Simulation summary

| crystal | case | method | remark | E<sub>kin</sub> of the slab at 0.7 fs [eV] | E<sub>kin</sub> of the slab at 4.1 fs [eV] | E<sub>kin</sub> of the slab at 7.5 fs [eV] | E<sub>kin</sub> of the slab at 11 fs [eV] | E<sub>kin</sub> of the slab at 14.8 fs [eV] | E<sub>kin</sub> of the slab at 16.6 fs [eV] |
|---|---|---|---|---|---|---|---|---|---|
| Si(100)-2×1 fully covered by Br-Si-Si-Br dimers | one impact of a neutral 75 eV Ar atom, normal incidence, aimed 0.1 Å from the highest atom (Br), path passing 0.10 Å from Br 2.1 Å above the top and 0.70 Å from Si at the top, slab at 0 K, depth below the host's highest atom (negative above) | r2SCAN molecular dynamics | one trajectory, not a mean | 0.00 | 0.00 | 0.00 | 0.05 | 2.92 | 15.75 |